Simulation summary

formula & space group & system & functional & result \\
\hline
delafossite YCuO2 & R-3m & +1% biaxial strain in the (11-20) plane & DFT-r2SCAN & static permittivity 10.6 \\
Ta2BeNb3 & R-3m & - & DFT-PBEsol & lowest optical phonon at the zone centre (negative if imaginary) 24.52 cm⁻¹ \\